HSE06 on r2SCAN geometries run on low-density amorphous structure of InGaZnO4 at 5.53 grams per cubic centimetre, H atom (neighbours Zn at 1.68 Å (which has 2 O), Ga at 1.73 Å (3 O); nearest O at 2.58 and 2.59 Å) at an O vacancy holding two H (charge +1; as two H on metals; the missing O was bonded to 1 Ga and 2 Zn; nearest metals Zn at 1.8 Å, Ga at 2.2 Å, Zn at 2.5 Å, Zn at 3.3 Å and Ga at 3.7 Å) (remark: a learned potential made the glass; the structure isn't a minimum in HSE06; this form is never the stable one in HSE06) finished: isotropic ¹H hyperfine coupling = 285 MHz, principal ¹H hyperfine value (smallest in size) = 282 MHz, principal ¹H hyperfine value (middle in size) = 283 MHz, principal ¹H hyperfine value (largest in size) = 289 MHz
PBEsol ΔSCF on r2SCAN+rVV10 geometries run on OH-terminated α-cristobalite SiO2(101) bearing 4.9 single Si–OH groups per square nanometer, surface Si atom (bonded to 3 O, and to Ge of the adsorbate; 1.7 Å below the adsorbate-free surface's top heavy atom) beside reacted GeH2 (turned into GeH3O (with OH from the slab, on Si)), surface concentration Γ = 0.61 nm⁻² (remark: its lab check passed, but had no case like this; other products may be lower) finished: core-level Si 2p3/2 binding energy (from the vacuum level of the adsorbate-free surface, calibrated to one measured line) = 107.83 eV, core-level Si 2p3/2 binding-energy shift (relative to the substrate's own line) = -0.57 eV